DFT results

At the r²SCAN+D4 level, PtO(SO4) (P-1) shows a calculated band gap of 0.4 eV.
At the HSE06 level, tetragonal double perovskite Sr2CdWO6 (I4/m) shows a calculated band gap of 4.7 eV.
According to r²SCAN, Cs2ThO3 (C2/m) has a calculated band gap of 3.5 eV.
At the HSE06 level, BeCN2 (I-4m2) shows a calculated band gap of 5.0 eV.